Simulation summary

compound, symmetry, system, method, result
MgSnSi2O6, -, "neutral O vacancy (next to 1 Mg and 2 Si) in a sheet, 30-atom cell", r²SCAN, height between the outermost atoms 3.687 Å; mean outward shift of the defect site's first shell of neighbours -0.125 Å; largest shift of a host atom 0.341 Å
CuAlTe2, -, "neutral Cu vacancy in a sheet, 36-atom cell", r²SCAN, height between the outermost atoms 3.438 Å; mean outward shift of the defect site's first shell of neighbours -0.022 Å; largest shift of a host atom 0.317 Å
Zr3S2Se3Te, -, "neutral Se on the Zr site (next to 1 S, 4 Se and 1 Te) in a sheet, 27-atom cell", HSE, height between the outermost atoms 3.536 Å; mean outward shift of the defect site's first shell of neighbours -0.013 Å; largest shift of a host atom 0.133 Å
CuV2F12, -, "O dopant on a F site (site 6 of 6) in a sheet, 2.08% O", HSE, height between the outermost atoms 7.159 Å; mean distance from the doped site to its nearest neighbour 1.715 Å; change in area per atom -2.330 %
GeRhTe3, -, "neutral Rh vacancy in a sheet, 30-atom cell", r²SCAN, height between the outermost atoms 3.622 Å; mean outward shift of the defect site's first shell of neighbours 0.234 Å; largest shift of a host atom 0.242 Å
WMoSe2Te2, -, "neutral W on the Mo site in a sheet, 36-atom cell", HSE, height between the outermost atoms 3.633 Å; mean outward shift of the defect site's first shell of neighbours 0.006 Å; largest shift of a host atom 0.008 Å
WMoS3Se, -, "As dopant on a S site (site 2 of 3) in a sheet, 5.56% As", r²SCAN, height between the outermost atoms 3.492 Å; mean distance from the doped site to its 3 nearest neighbours 2.566 Å; change in area per atom 0.332 %
HfTiPt2Se8, C2, "sheet, 1 layer", rVV10, height between the outermost atoms 3.353 Å; lattice constant a 6.421 Å; lattice constant b 7.163 Å
YInI6, -, "neutral Y vacancy in a sheet, 32-atom cell", HSE, height between the outermost atoms 3.663 Å; mean outward shift of the defect site's first shell of neighbours -0.223 Å; largest shift of a host atom 0.642 Å
Tl2HSBr, -, "(100)-oriented film, about 12 Å thick (on the ordered crystal's own axes), with K for the outermost Tl", GGA-PBEsol, height between the outermost atoms 10.65 Å; distance from a replaced site to the nearest atom of the rest of the film 3.122 Å
YHBrI, No. 186, "2D sheet, 4 layers", HSE06+D3, height between the outermost atoms 26.72 Å; mean spacing of the layers 7.575 Å
Hf2TiS5Se, -, "neutral S vacancy (site 3 of 5) in a sheet, 27-atom cell", r²SCAN, height between the outermost atoms 3.130 Å; mean outward shift of the defect site's first shell of neighbours 0.321 Å; largest shift of a host atom 0.327 Å
Cu2CrSe4, -, "Ga dopant on a Cu site in a sheet, 1 in 8", r²SCAN, height between the outermost atoms 2.812 Å; mean distance from the doped site to its 4 nearest neighbours 2.400 Å; change in area per atom 2.932 %
MgPSe3, -, "Si dopant on a P site in a sheet, 25% Si", r²SCAN, height between the outermost atoms 3.520 Å; mean distance from the doped site to its 4 nearest neighbours 2.244 Å; change in area per atom -0.195 %
NiTeS, -, "neutral Ni vacancy in a sheet, 36-atom cell", r²SCAN, height between the outermost atoms 3.243 Å; mean outward shift of the defect site's first shell of neighbours -0.144 Å; largest shift of a host atom 2.405 Å
ScPS4, -, "neutral S vacancy (site 2 of 4) in a sheet, 36-atom cell", HSE, height between the outermost atoms 5.021 Å; mean outward shift of the defect site's first shell of neighbours -0.238 Å; largest shift of a host atom 0.626 Å
InGa5TeSe5, -, "neutral Se vacancy (site 1 of 5) in a sheet, 36-atom cell", r²SCAN, height between the outermost atoms 5.246 Å; mean outward shift of the defect site's first shell of neighbours -0.295 Å; largest shift of a host atom 0.692 Å
AuCoF6, -, "neutral F vacancy (site 2 of 3) in a sheet, 32-atom cell", r²SCAN, height between the outermost atoms 3.862 Å; mean outward shift of the defect site's first shell of neighbours -0.042 Å; largest shift of a host atom 1.835 Å
VSe2, -, "I substituting for Se in a sheet, 7.14% I", r²SCAN, height between the outermost atoms 3.532 Å; mean distance from the doped site to its 3 nearest neighbours 2.803 Å; change in area per atom 3.032 %
GeO, -, "Al dopant on a Ge site in a sheet, 25% Al", HSE, height between the outermost atoms 2.210 Å; mean distance from the doped site to its 3 nearest neighbours 1.791 Å; change in area per atom 3.085 %
LiCaCoH6, -, "(110)-oriented film, about 9 Å thick, with Br for the outermost H", GGA-PBEsol, height between the outermost atoms 11.33 Å; distance from a replaced site to the nearest atom of the rest of the film 2.493 Å
ZrTi2Se6, -, "neutral Se vacancy (next to 1 Ti and 2 Zr) in a sheet, 27-atom cell", r²SCAN, height between the outermost atoms 3.224 Å; mean outward shift of the defect site's first shell of neighbours 0.312 Å; largest shift of a host atom 0.347 Å
PdCl2, -, "neutral Pd on the Cl site in a sheet, 36-atom cell", HSE, height between the outermost atoms 2.872 Å; mean outward shift of the defect site's first shell of neighbours 0.122 Å; largest shift of a host atom 0.336 Å
Ni2TeSe3, -, "neutral Ni vacancy (next to 4 Se and 2 Te) in a sheet, 36-atom cell", r²SCAN, height between the outermost atoms 3.140 Å; mean outward shift of the defect site's first shell of neighbours -0.138 Å; largest shift of a host atom 2.049 Å
H2Cd2O3, P-3m1, "sheet, 2 layers", HSE06+D3, height between the outermost atoms 14.60 Å; mean spacing of the layers 7.724 Å
InSe2, -, "neutral Se on the In site in a sheet, 24-atom cell", r²SCAN, height between the outermost atoms 8.148 Å; mean outward shift of the defect site's first shell of neighbours -0.003 Å; largest shift of a host atom 0.129 Å
AcPtI, -, "neutral Pt vacancy in a sheet, 24-atom cell", r²SCAN, height between the outermost atoms 8.294 Å; mean outward shift of the defect site's first shell of neighbours -0.286 Å; largest shift of a host atom 0.538 Å
PtVMoSe6, -, "neutral Se vacancy (next to 2 Mo and 1 Pt) in a sheet, 27-atom cell", GGA-PBEsol, height between the outermost atoms 3.717 Å; mean outward shift of the defect site's first shell of neighbours 0.121 Å; largest shift of a host atom 0.237 Å
AgBrCl, -, "neutral Br vacancy in a sheet, 36-atom cell", r²SCAN, height between the outermost atoms 3.269 Å; mean outward shift of the defect site's first shell of neighbours 0.253 Å; largest shift of a host atom 0.361 Å
TaSn2Se6, -, "neutral Se-on-Sn antisite in a sheet, 27-atom cell", r²SCAN, height between the outermost atoms 3.309 Å; mean outward shift of the defect site's first shell of neighbours -0.057 Å; largest shift of a host atom 0.177 Å
W2S3Te, -, "Se dopant on a S site (site 2 of 3) in a sheet, 8.33% Se", HSE, height between the outermost atoms 3.485 Å; mean distance from the doped site to its 3 nearest neighbours 2.519 Å; change in area per atom 0.587 %
V2Sn2S3Se5, -, "neutral S vacancy (site 2 of 3) in a sheet, 36-atom cell", r²SCAN, height between the outermost atoms 3.432 Å; mean outward shift of the defect site's first shell of neighbours 0.547 Å; largest shift of a host atom 0.577 Å